HISS+SOC run on (010)-oriented monoclinic SrCuBiSe3 surface [P21/m, No. 11], film thickness 4.1 Å finished: computed band gap = 2.1 eV
HSE06 run on Mg2Cd3S5 [R-3m] finished: computed band gap = 2.1 eV
r2SCAN run on monoclinic YPdGe2 [P21/m, No. 11] finished: formation energy = -0.8 eV per atom
HSE06 run on monoclinic NbVSb4 [Cm, No. 8], Ti incorporated on the Nb sublattice (Ti_Nb), substitution level 1/6 finished: density of states within about 0.4 eV of the Fermi level = 0.221 states/eV per atom
r²SCAN+SOC run on TlPdF3 [Pm-3m], neutral Tl-on-Pd antisite, 40-atom cell finished: density of states within about 0.4 eV of the Fermi level = 0.220 states/eV per atom
BEEF-vdW run on triclinic bismuth niobate, In incorporated on the Bi sublattice (InBi) (7-fold site), substitution level 1/4 (remark: doubtful: it includes the strain energy of another functional's geometry) finished: substitution energy = -0.2 eV
PBEsol run on tetragonal Y4ScCu5 [P4/mmm, No. 123] finished: density of states within about 0.2 eV of the Fermi level = 0.614 states/eV per atom, shear modulus (Hill average) = 39.68 GPa, Young's modulus (Hill average) = 102.4 GPa, elastic constant C11 = 130.9 GPa, elastic constant C12 = 51.78 GPa, elastic constant C13 = 59.91 GPa
r2SCAN run on triclinic Sc3Te4 [P-1, No. 2], I incorporated on the Te sublattice (ITe) (4-fold site), substitution level 1/20 finished: substitution energy = 0.3 eV